Within rev-vdW-DF2, the band of the Si-H stretch of SiH bonded to Ge and two Si (one mode per cell) at the reacting site after the step SiH2Cl2(g) → SiHCl2* + H* (at the two atoms of one dimer (bare Si and bare Ge)) on bare Si(001)-2×1 (simulation cell of 2.4 nm²) (remark: not checked against measurements; the product may have lower forms) is found to have an integrated IR absorption intensity per cell, polarised along the surface normal of 8.6 km/mol. Within HSE06 hybrid DFT, interstitial H near the interface of Al2O3 on GaN(0001) (5.1 Å into the GaN from interface 2, the N face, (000-1), of GaN against Al2O3, bonded to 1 N at charge +1, bonded to 3 Ga at charge -1) (remark: one site in one model; a metastable level; this method missed its lab check) is found to have an ET,vert(0→-1) − EV(GaN) of 3.05 eV, a reorganization energy in the final charge state, q = 0 → -1 of 1.11 eV, an ET,vert(-1→0) − EV(GaN) of 1.05 eV, a reorganization energy in the final charge state, q = -1 → 0 of 0.90 eV and a ΔQ between the relaxed geometries of charge states 0 and -1 of 2.2 amu^½ Å. An O atom (neighbours Ga at 1.88 Å (which has 4 O), Zn at 1.97 Å (4 O), In at 2.06 Å (4 O); 2.78 Å from the defect) at an O vacancy (charge +2; the missing O was bonded to 3 In and 1 Ga; nearest metals Ga at 2.1 Å, In at 2.3 Å, In at 2.4 Å, In at 2.5 Å and Zn at 3.1 Å) in a-InGaZnO4 was studied in r2SCAN with a full core hole (remark: such values missed their lab check; a learned potential made the glass; includes a lasting rearrangement of the glass), where its O K-edge NEXAFS onset shift referenced to the same atom without the defect equals -0.21 eV and its change in oxygen K-edge X-ray absorption centroid energy from that of the same atom without the defect equals 0.11 eV. Within RPBE//r2SCAN+rVV10, the etch step *MoCl + *Cl → MoCl2(g) (the Mo is an adatom, and takes Cl from the terrace) on Mo(110) with a terrace Cl coverage of 3.6 nm⁻² (cell area 1.12 nm²) (remark: not checked against measurements; a lower path may exist; the open-shell product is less sure) is found to have a max_(i<j) (Ej − Ei) along the reaction path, including desorption of 4.22 eV. Within transition-state theory on optB88-vdW//r2SCAN+rVV10, pyrrole adsorbed on methylated amorphous SiO2 with 2.8 × 10¹⁴ Si-CH3/cm² and 1.4 × 10¹⁴ OH/cm² (SiOCH model) (supercell area of 1.45 nm²) (remark: not checked against measurements; one patch of a glass that a learned potential made; the slab may have a lower form) is found to have an Ea(molecular desorption, 250 °C) in the Arrhenius rate law of 0.69 eV, a log10 of the first-order rate constant for molecular desorption in s⁻¹ at 150 °C of 7.9, a log10 of the first-order rate constant for molecular desorption in s⁻¹ at 250 °C of 9.5, a log10 of the first-order rate constant for molecular desorption in s⁻¹ at 350 °C of 10.5 and a log10 of the first-order rate constant for molecular desorption in s⁻¹ at 450 °C of 11.3. an isolated pair of neutral In and Ba atoms (lowest electronic state found, spin-unrestricted) was studied in scalar-relativistic r2SCAN, where its Nα − Nβ at R = 1 Å equals 1, its Nα − Nβ at R = 1.1 Å equals 1, its Nα − Nβ at R = 1.2 Å equals 1, its Nα − Nβ at R = 1.3 Å equals 1, its Nα − Nβ at R = 1.4 Å equals 1 and its Nα − Nβ at R = 1.5 Å equals 1. gaseous Sb(vinyl) (name: vinylantimony) was studied in binary-encounter-Bethe (BEB) theory on Hartree-Fock orbitals with an ωB97M-V threshold (remark: not checked against measurements), where its total cross section for ionization by electron impact at 50 eV equals 9.73 Å², its total cross section for ionization by electron impact at 70 eV equals 9.72 Å², its total cross section for ionization by electron impact at 100 eV equals 9.01 Å², its total cross section for ionization by electron impact at 200 eV equals 6.70 Å², its total cross section for ionization by electron impact at 500 eV equals 3.74 Å² and its total cross section for ionization by electron impact at 1000 eV equals 2.23 Å². Within HSE06-D3(BJ)//r2SCAN+rVV10, the reaction N-H* + BCl3 → N-BCl2* + HCl on amorphous Si2N2O (1.7 NH2/nm², 3.4 OH/nm², 3.4 NH/nm²) (supercell area of 1.18 nm²) (remark: not checked against measurements; its edge-sharing tetrahedra may be unusually reactive; one patch of a glass that a learned potential made; the adsorbed by-product has given its proton to another atom; the slab has a lower form) is found to have an energy change of reaction from isolated reactants to adsorbed products of -1.17 eV and an energy cost of desorbing the volatile by-product of 0.67 eV. Within HSE06 on r2SCAN geometries, a Ga atom (bonded to 5 O; 2.87 Å from the defect) at an O vacancy holding two H (charge +2; as one H on metal and a hydroxyl; the missing O was bonded to 1 In and 2 Ga; nearest metals Ga at 2.0 Å, In at 2.0 Å, Ga at 2.5 Å, Zn at 3.5 Å and Ga at 3.5 Å) in amorphous phase of In-Ga-Zn-O with 2:3:1 cation stoichiometry (remark: such values missed their lab check; a learned potential made the glass) is found to have a ⁷¹Ga quadrupole coupling constant (C_Q) of -25.0 MHz. Within HSE06 hybrid DFT, a C vacancy adjacent to a Si vacancy (V_{C}–V_{Si}) in 4H-SiC (No. 186) (4H polytype, charge -3, spin 1/2, on the hexagonal site of C and the quasi-cubic site of Si, about Cs symmetry, nucleus: Si with 4 C at 1.87 to 1.89 Å, 3.03 Å from the atom with the most spin) (remark: the isotropic part lacks core polarization) is found to have a ²⁹Si A-tensor principal component of least magnitude of -21.8 MHz, an intermediate-magnitude principal value of the ²⁹Si hyperfine tensor of -22.4 MHz and a largest-magnitude principal value of the ²⁹Si hyperfine tensor of -27.8 MHz. gaseous MoOCl⁻ (triplet, anion of: chlorooxomolybdenum) was studied in r2SCAN-D4//ωB97X-D3(BJ) (remark: the singlet is spin-contaminated, so the true gap is probably about twice this; a ground state's spin is unsure), where its Eel(S = 0) − Eel(S = 1) equals 0.16 eV. the gas-phase reaction GeH3(CF3) → GeH2 + CHF3 was studied in PBE0-D3(BJ) (remark: the same calculation in ωB97M-V missed its lab check), where its ΔH‡ (298 K), one step equals 244.4 kJ mol⁻¹ and its molar entropy of activation for one step at 298 K and 1 bar equals 11 J/(mol K). Within HISS, H at an interstitial site in amorphous In-Ga-Zn oxide (In:Ga:Zn = 1:3:6 at. ratio) (averaged over sites) (remark: a learned potential made the glass; leaves out levels buried in the valence band, so may be too shallow) is found to have an occupied Kohn-Sham level of H relative to the CBM, charge state -1 of -2.97 eV. gaseous Hf(OEt)3⁺ (singlet, cation of: triethoxohafnium) was studied in ωB97X-D3(BJ), where its ZPE equals 5.787 eV. Within rev-vdW-DF2, the adsorbed-state conversion of Hf(NH)Cl3 into Hf(HCl)NCl2 on (100)-oriented HfN with hafnium/nitrogen surface termination (remark: this method puts whole depositions too far uphill) is found to have a reaction energy with each species adsorbed separately of 3.13 eV. Within r2SCAN+rVV10//rev-vdW-DF2, the surface reaction CHCHCHCCHO(ads) + O(ads) → CHCHCHCCO(ads) + OH(ads) on Cu(111) (remark: not checked against measurements) is found to have a reaction energy with each species adsorbed separately of -0.17 eV. Within r2SCAN+rVV10, wurtzite GaN with Hf on 18.8% of the cation sites and compensating vacancies on 6.25% of the cation sites (stress-free, one quasi-random Ga36Hf9N48 cell, single domain) (remark: not checked against measurements; functionals disagree widely) is found to have a piezoelectric coefficient e33 of 1.17 C/m². Within binary-encounter-Bethe (BEB) theory on Hartree-Fock orbitals with an ωB97M-V threshold, gaseous GeMe2(OMe)2 (name: dimethoxydimethylgermane) (remark: not checked against measurements) is found to have a total cross section for ionization by electron impact at 10 eV of 0.0212 Å², a total cross section for ionization by electron impact at 12 eV of 0.308 Å², a total cross section for ionization by electron impact at 15 eV of 1.43 Å², a total cross section for ionization by electron impact at 20 eV of 4.94 Å², a total cross section for ionization by electron impact at 30 eV of 10.6 Å² and a total cross section for ionization by electron impact at 50 eV of 15.7 Å². Within r2SCAN-D4//ωB97X-D3(BJ), gaseous WF2Cl (name: chlorodifluorotungsten) (remark: not checked against measurements; a ground state's spin is unsure) is found to have an adiabatic IP of 8.25 eV. Within ωB97M-V//ωB97X-D3(BJ), the Cl⁻ + Mg(SiH3)⁺ ion-pair channel of gas-phase Mg(SiH3)Cl under electron impact (remark: not checked against measurements) is found to have a thermodynamic threshold energy at 0 K of 7.68 eV. The reaction Hf-O + HF → Hf-F + H-O of one molecule with one Hf-O bond in HfAl2O5 (amorphous) (before exposure to the molecule, at a single typical 2.29 Å bond, target Hf 7-fold coordinated by O, leaving O 3-fold by Hf at 94° and 103° to the bond) was studied in r2SCAN+rVV10 (remark: a learned potential made the glass), where its net Bader charge of the hafnium atom under attack equals 2.65 e and its partial charge (Bader) on the leaving O equals -1.29 e. the aqueous cleavage of the Si-O bond of Si(OH)3-OB(OH)3⁻ (a cluster model of borosilicate glass) by water (helped by H3PO4) (associative pathway, 3 additional explicit waters, etchant concentration 1 mol/L) was studied in ωB97M-V/SMD//B3LYP-D4 (remark: this method missed its lab check), where its maximum Gibbs energy rise from the reactants or any minimum to a later transition state at 25 °C equals 74.7 kJ mol⁻¹, its decadic logarithm of the Eyring–Polanyi rate per bond in s⁻¹ at 25 °C with etchant at 1 mol dm⁻³ equals -0.3 and its log10 of the bimolecular Eyring rate constant per bond (L mol⁻¹ s⁻¹, 25 °C, dilute limit) equals 2.8. The reaction O-H* + MoO2Cl2 → O-MoO2Cl* + HCl at a full inhibitor layer of trimethoxy(propyl)silane (bound by Si(nPr)(OMe)3 + H* → SiC5H13O2* + CH4O; 1.8 per nm²), less one molecule per cell, on TiN(111) + 1 ML O (next-layer N sites) + 1/3 ML H (on O) (supercell area of 1.62 nm²) was studied in rev-vdW-DF2//r2SCAN+rVV10 (remark: not checked against measurements; from a constrained structure, not a true saddle; the products lie above the transition state), where its transition-state energy relative to the separated reactants equals -0.52 eV and its TS energy on the inhibited surface relative to that on the uninhibited surface, each at its best site equals -0.33 eV. The O self-interstitial (O_{i}) in hexagonal La2O3 (No. 164) (charge +1, spin 1/2, about Ci symmetry, nucleus: La with 7 O at 2.29 to 2.73 Å, 2.58 Å from the atom with the most spin, mean of 2 alike) was studied in HSE06 hybrid DFT (remark: this charge is never the stable one; the isotropic part lacks core polarization), where its eigenvalue of the ¹³⁹La hyperfine interaction tensor with the smallest absolute value equals -3.25 MHz, its principal ¹³⁹La hyperfine coupling of second-largest magnitude equals -8.49 MHz and its eigenvalue of the ¹³⁹La hyperfine interaction tensor with the largest absolute value equals -8.93 MHz. Within r2SCAN-D4//ωB97X-D3(BJ), the gas-phase dissociative electron attachment e⁻ + MgH(OEt) → Mg(OEt)⁻ + H (remark: not checked against measurements) is found to have a thermodynamic threshold energy at 0 K of 1.72 eV. gaseous RhO(OH)2⁺ (triplet, cation of: dihydroxooxorhodium) was studied in B2GP-PLYP-D3(BJ)//ωB97X-D3(BJ) (remark: the singlet is spin-contaminated, so the true gap is probably about twice this; a ground state's spin is unsure), where its Eel(S = 0) − Eel(S = 1) equals 0.10 eV. Within RPBE//rev-vdW-DF2, the reaction Al(CH3)2* + RhF6* → Al(CH3)2F* + RhF5* on Al/Rh-terminated RhAl(110) (remark: only an estimate, as no saddle converged; the top lies below the separated reactants or products) is found to have a transition-state energy relative to the separately adsorbed reactants of -1.35 eV. BaTaSe3 (No. 194) (r²SCAN geometry) was studied in PBEsol + Boltzmann transport with a constant mean free path (remark: not checked against measurements; without dispersion, so weakly bound layers or chains may lie too far apart), where its three-axis-averaged transverse orbital Δρ/ρ(0) at Bℓ = 100 T nm (ℓ the mean free path) equals 0.61 %, its three-axis-averaged transverse orbital Δρ/ρ(0) at Bℓ = 1000 T nm (ℓ the mean free path) equals 28 %, its orbital LMR at B × MFP = 100 T nm (mean of three axes) equals 0.14 % and its orbital LMR at B × MFP = 1000 T nm (mean of three axes) equals 6.1 %. Zr2Si (No. 140) (Zr-rich by 0.2 at.%) was studied in RPBE + transition-state theory with r2SCAN vibrations (remark: the same calculation in r2SCAN missed its lab check on diffusion in compounds; a lower path may exist), where its Ea(Zr, ⊥ c, 300 °C) for net transport, non-tracer equals 4.94 eV, its log10 of the mass-transport (not tracer) diffusion coefficient of Zr in cm²/s at 100 °C in the basal plane equals -69.0, its log10 of the mass-transport (not tracer) diffusion coefficient of Zr in cm²/s at 300 °C in the basal plane equals -45.9 and its log10 of the mass-transport (not tracer) diffusion coefficient of Zr in cm²/s at 400 °C in the basal plane equals -39.3. Within HSE06 hybrid DFT, chlorine incorporated in place of oxygen in an amorphous In-Zn-O network (In-to-Zn ratio of 1 to 2) (at an O site originally bonded to Zn at 2.02 Å, In at 2.09 Å, In at 2.13 Å, Zn at 2.22 Å, Fermi level at the conduction band minimum, against ½Cl2 and ½O2) (remark: a learned potential made the glass; not checked against measurements; one site in one model; may include the glass's own relaxation; the ion has left its site, so it's more like an interstitial near a neutral vacancy) is found to have a ΔEf (charge -1) of 1.99 eV. Within ωB97M-V/SMD//B3LYP-D4 with no outer waters, aqueous [Al(C5H9NO2)(OH)(H2O)4]²⁺ (octahedral, singlet, ligand bound by 1 carboxyl O, protonated at amine N; ligand, in any protonation state: L-prolinate) is found to have an Al IAO atomic charge of 1.50 e, an intrinsic atomic orbital charge on the L-prolinate ligand of 0.37 e, a mean q_IAO per H₂O ligand of 0.19 e, an IAO charge on the hydroxide ligand of -0.62 e and a maximum hydrogen IAO charge of 0.449 e. The reaction N-H* + MoCl5 → N-MoCl4* + HCl at a full inhibitor layer of butylamine (bound by BuNH2 → C4H11N*; 1.7 per nm²) on amorphous Si3N4 with 4.3 NH2 and 4.3 NH per nm² (1.16 nm² cell) was studied in rev-vdW-DF2//r2SCAN+rVV10 (remark: not checked against measurements; an unconfirmed saddle; its edge-sharing tetrahedra may be unusually reactive; one patch of a glass that a learned potential made; the slab has a lower form), where its transition-state energy relative to the separated reactants equals -1.64 eV, its activation energy from the adsorbed state equals 0.34 eV and its TS energy on the inhibited surface relative to that on the uninhibited surface, each at its best site equals -0.81 eV.